Computed values

Within HSE06 on r2SCAN geometries, an O atom (bonded to 1 In, 1 Ga and 2 Zn; 3.07 Å from the defect) at an O vacancy (charge +2; the missing O was bonded to 1 In, 1 Ga and 2 Zn; nearest metals Zn at 2.1 Å, Zn at 2.3 Å, In at 2.5 Å, Zn at 3.0 Å and Ga at 3.1 Å) in amorphous InGaZnO₄ generated with a cooling rate of 3 K/ps (remark: such values missed their lab check; a learned potential made the glass; includes a lasting rearrangement of the glass) is found to have a ¹⁷O quadrupole coupling C_Q (eQV_zz/h) of -1.73 MHz.